Calculated properties

compound; symmetry; system; method; remark; result
diamond-cubic germanium; -; C_Ge-v_Ge associate, at the measured lattice, charge -2, spin 1, about Cs symmetry, nucleus: Ge with 4 Ge at 2.44 to 2.48 Å, 3.55 Å from the atom with the most spin; r2SCAN on HSE06 geometries; -; net spin on the atom (in its Voronoi cell) 0.040 electrons
NbAl3 (niobium trialuminide); I4/mmm, no. 139; La_Al, the lowest of the inequivalent sites; DFT (r2SCAN); not checked against measurements; solution energy (against bulk La and bulk Al) 3.45 eV
aqueous cleavage of the Si-O bond of Si(OH)2-O in the ring Si(OH)2O(SiH2O)2 (a cluster model of strained SiO2) by OH⁻ with N(CH3)4⁺; -; 3 further explicit waters, etchant at 1 mol/L, its parts already together, associative path; ωB97M-V/C-PCM//B3LYP-D4; "this method missed its lab check; the change with temperature is unreliable"; log10 of the Eyring rate per bond in s⁻¹ (80 °C, 1 mol/L of preassociated etchant) 4.1
5-atom In cluster on bare β-Si3N4(0001); -; unreacted with the surface; r2SCAN+rVV10; "this method missed its lab check; the heaped form may be barely stable, or a saddle; the surface is metastable, as it has a lower form"; energy of the heaped or upright form less the flat-lying form 1.08 eV
interstitial O near the interface of amorphous HfO2 on amorphous In3GaZn2O8; -; 5.4 Å into the amorphous In3GaZn2O8 from interface 2, bonded to 2 O at charge +2, bonded to 2 In + 1 Zn at charge -2; hybrid DFT (HSE06); "one site in one model; the glass itself may hold the carrier; includes a wider rearrangement of the stack; the defect moves or rebonds away from this site; not converged with the cell's size; its depth differs with its charge; this method missed its lab check"; "transition level above valence band of amorphous In3GaZn2O8 (0/-2) 1.29 eV; transition level below conduction band of amorphous In3GaZn2O8 (0/-2) 0.97 eV; transition level above valence band of amorphous HfO2 (0/-2) 1.47 eV; transition level below conduction band of amorphous HfO2 (0/-2) 4.08 eV"
MgZn3Se4 (magnesium zinc selenide); P-43m, no. 215; Rh_Zn, an ordered alloy; hybrid DFT (HSE06); -; "highest stable charge 1 e; lowest stable charge -1 e"
initially clean Al(110) with 4.4 Cl atoms added per nm²; -; recoil ejection of Al from the surface, kick along the outward normal to the Al atom, which has 7 Al-Al and 2 Al-Cl bonds to the surface and lies 2.12 Å below the highest atom, 0.90 nm² cell at 0 K, one trajectory after a recoil of 10.26 eV; r2SCAN molecular dynamics; -; "magnetic moment within the Al's atomic spheres (at 86.51 fs) 0.00 μB; magnetic moment within the Al's atomic spheres (at 106.32 fs) 0.00 μB; magnetic moment within the Al's atomic spheres (at 123.97 fs) 0.00 μB; magnetic moment within the Al's atomic spheres (at 147.08 fs) 0.00 μB"
RuAl; Pm-3m; C-H pair (interstitial C and interstitial H), CsCl type structure, 108-site supercell, 3.72 Å apart, sharing no host neighbours, C beside 2 Al and 4 Ru, H beside 2 Ru and 2 Al; DFT (r2SCAN); -; "change in the relaxation volume on pairing -0.1 Å³; largest displacement of a host atom 0.43 Å; Bader charge of C -1.53 e; shortest C-Al distance 1.93 Å; Bader charge of H -0.52 e; shortest H-Ru distance 1.68 Å"
w-aluminum nitride; -; Cr_Al, charge -2, spin 5/2, about C3v symmetry, nucleus: Al with 4 N at 1.87 to 1.90 Å, 5.3 Å from the atom with the most spin, mean of 6 alike; PBEsol on HSE06 geometries; -; "quadrupole coupling eQVzz/h of ²⁷Al 2.11 MHz; net spin on the atom (in its Voronoi cell) 0.003 electrons"
gaseous Sb(OH)(OiPr)2⁻; -; doublet, anion of: hydroxodiisopropoxoantimony; ωB97X-D3(BJ); -; Hirshfeld spin population on each isopropoxo ligand 0.08
gaseous MoH2Cl3; -; name: trichlorodihydridomolybdenum; binary-encounter-Bethe (BEB) theory on G0W0 levels//ωB97X-D3(BJ); not checked against measurements; "total electron-impact ionization cross section at 10 eV 0.0554 Å²; total electron-impact ionization cross section at 12 eV 0.437 Å²; total electron-impact ionization cross section at 15 eV 2.43 Å²; total electron-impact ionization cross section at 20 eV 6.59 Å²; total electron-impact ionization cross section at 30 eV 11.8 Å²; total electron-impact ionization cross section at 50 eV 15.6 Å²"
freestanding (001)-oriented monoclinic ZrO2 (P21/c) thin film with a thickness of 6 cation layers; -; 2×1 cell, bare, doped with 2 Dy for Zr and 1 O vacancy per 54 Å² cell, dopants in the middle layers; LDA on r2SCAN+rVV10 geometries; "not checked against measurements; includes the doped film's leaving its phase"; "solution energy (taking up bixbyite Dy2O3 and giving off monoclinic ZrO2) 0.016 eV per Dy; magnitude of the change on doping in the vacuum-level step 0.04 eV"
tetragonal (P42/nmc) phase of Hf0.75Zr0.25O2 doped with Ca on 3.12% of cation sites, with 1.56% of the O sites vacant for charge compensation; -; stress-free, one quasi-random Hf23Zr8CaO63 cell; r2SCAN+rVV10; not checked against measurements; "shortest edge of the pseudocubic cell 5.067 Å; middle edge of the pseudocubic cell 5.068 Å; longest edge of the pseudocubic cell 5.172 Å"
H_i in a-In-Hf-Zn-O (In:Hf:Zn = 3:1:2); -; 145-atom sample no. 5; DD-PBE0; "a learned potential made the glass; the activation energy is too high, to judge by measurements on In-Ga-Zn oxides"; long-range migration barrier from the deepest site (charge +1) 1.29 eV
amorphous Ga-Zn oxide (Ga:Zn = 1:5); -; "Zn atom (bonded to 4 O; 3.81 Å from the defect) at an O vacancy holding two H (charge 0; as two H on metals; the missing O was bonded to 4 Zn; nearest metals Zn at 2.0 Å, Zn at 2.1 Å, Zn at 2.4 Å, Zn at 2.8 Å and Zn at 2.9 Å)"; LAK on r2SCAN geometries; "such values missed their lab check; a learned potential made the glass; includes a lasting rearrangement of the glass"; quadrupole coupling C_Q of ⁶⁷Zn 20.3 MHz
the reaction Co(acac)2* + H* → Co(acac)* + Hacac* on Si-terminated CoSi2(111) precovered with 8.1 H per nm²; -; 1.49 nm² cell, Hacac: acetylacetone (enol), acac: acetylacetonate; optB88-vdW//rev-vdW-DF2; "the same calculation in rev-vdW-DF2 missed its lab check on clean surfaces' barriers; the layer has a lower arrangement that the search missed; the barrier may be too high, as the path starts above the reactants' lowest state; DFT didn't follow the whole path; the clean surface's cell may differ in width; the clean surface's value is doubtful"; energy of the transition state less that on the clean surface, both relative to the gas -0.08 eV
Ru(0001) (clean); -; "band of the in-plane vibration of H bonded to three Ru (mixed with the up-and-down vibration of H bonded to three Ru; the higher in wavenumber of 2 such; one mode per cell) at the reacting site after the step BH3 → BH2* + H*, 1.0 nm² cell"; r2SCAN+rVV10; "not checked against measurements; the product may have lower forms"; infrared intensity (per cell, field normal to the surface) 0.1 km/mol
reaction MoH2Cp2* → MoH2(cyclo[CCHCHCHCH])(Cp)* + H* on Mo(321) precovered with 10.8 H per nm²; -; 1.67 nm² cell; r2SCAN+rVV10//rev-vdW-DF2; the same calculation in rev-vdW-DF2 missed its lab check on clean surfaces' barriers; "energy of the transition state relative to the gas-phase reactant -3.13 eV; energy of the transition state less that on the clean surface, both relative to the gas 1.50 eV"
Pd; Fm-3m; P migration by the interstitial mechanism; r2SCAN+rVV10 + harmonic transition-state theory on rescaled r2SCAN geometries and vibrations; "not checked against measurements; run without spin, though r2SCAN would give the crystal moments"; "log10 of the diffusivity in m²/s (100 °C) -24.6; log10 of the diffusivity in m²/s (400 °C) -16.2; log10 of the diffusivity in m²/s (800 °C) -12.2; activation energy of diffusion (Arrhenius slope at 400 °C) 1.41 eV; log10 of the diffusion prefactor D0 in m²/s (400 °C) -5.6"
the reaction MoO2Cl2* → MoO2Cl* + Cl* on Si-terminated tetragonal MoSi2(112) precovered with 6.5 CH3 per nm²; -; 1.24 nm² cell; r2SCAN+rVV10//rev-vdW-DF2; "the same calculation in rev-vdW-DF2 missed its lab check on clean surfaces' barriers; the layer has a lower arrangement that the search missed; the surface itself rearranges; the layer rearranges into a higher form than its reference, and a lower one may exist; may include a further rebuilding of the surface"; "energy of the transition state relative to the gas-phase reactant -2.81 eV; energy of the transition state less that on the clean surface, both relative to the gas 0.46 eV"
perovskite BaTiO3 with 2 Nd for Ba and 2 Al for Ti in 8 formula units; -; one quasi-random cell, stress-free, space group Cm, pseudocubic axes a ≤ b ≤ c, single domain at 0 K and fixed strain; DFT (PBEsol); "the same calculation in r2SCAN+rVV10 missed its lab check; the cell is polar, so this may be a frozen ferroelectric's response"; "mean static permittivity 148; static permittivity along a 310; static permittivity along b 66.5; static permittivity along c 66.5"
NH3-assisted hydrolysis of the Si–N bond in the silicon nitride cluster model Si(NH2)(OH)2-NHSiH3 in aqueous solution; -; 3 further explicit waters, etchant at 1 mol/L, associative path; ωB97M-V/SMD//B3LYP-D4; "this method missed its lab check; ωB97M-V's Si-N barriers are far below those from measured etch rates"; "gas-phase electronic part of the Gibbs energy barrier at 25 °C 9.5 kJ/mol; continuum solvation part of the Gibbs energy barrier at 25 °C -22.1 kJ/mol; zero-point part of the Gibbs energy barrier at 25 °C 10.6 kJ/mol; thermal enthalpy part of the Gibbs energy barrier at 25 °C 0.6 kJ/mol; entropic (-TΔS) part of the Gibbs energy barrier at 25 °C 50.9 kJ/mol"
elementary reaction Ti(CH3)Cl3(ads) + SiCl3(ads) → Ti(CH3)Cl2(ads) + SiCl4(ads) on the Si-terminated (021) surface of C49-TiSi2 in the a < c < b setting; -; -; r2SCAN+rVV10//rev-vdW-DF2; "the same calculation in rev-vdW-DF2 missed its lab check; an adsorbed state has a lower form, perhaps behind a barrier; the path may rise further; only an estimate, as no saddle converged; further bonds break past the saddle"; activation barrier from the separately adsorbed reactants 0.25 eV
amorphous phase of Al3O3N; -; reaction Al-N + NH3 → Al-NH2 + H-N of one molecule with one Al-N bond, at one 1.88 Å bond picked for a low transition state and for a low product, with the attacked Al bonded to 4 O and 1 N, and the leaving N to 4 Al at angles of 89°, 109° and 110° to the bond, at the transition state; r2SCAN+rVV10; "a learned potential made the glass; other bonds change too; the attacked bond doesn't fully break"; "imaginary wavenumber with the rest of the glass held still 1210 cm-1; distance from the attacked Al to the leaving N 1.94 Å; distance from the attacked Al to the molecule's N 2.45 Å; distance from the molecule's N to the transferred H 1.32 Å; distance from the leaving N to the transferred H 1.38 Å"